ZrNiAuAl (space group P-3m1), (10-10) surface, 11.0 Å film | WC | DOS near EF (about ±0.2 eV) 0.634 states/eV per atom
Ir3Rh, (111) film, about 9 Å thick | rev-vdW-DF2 | WF 5.77 eV